Computed values

Within a mean-field microkinetic model on r2SCAN+rVV10//rev-vdW-DF2 (worse than guessing on published processes), thermal ALD of Ru on Ru(10-15) from RuCp2, then H2 (doses: 10 Pa for 2 s then 100 Pa for 10 s, with 5 s purges) (remark: this model missed its lab check; every site acts as a step edge in the model; the precursor already loosens a ligand as it lands; the model has no sink for the precursor's carbon, so any that stays limits growth; no growth of Ru; that may be false, as this functional puts deposition too far uphill) is found to have a net areal density of Ru atoms added per cycle at 100 °C of 0.00 atoms/nm² and a net areal density of Ru atoms added per cycle at 200 °C of 0.00 atoms/nm².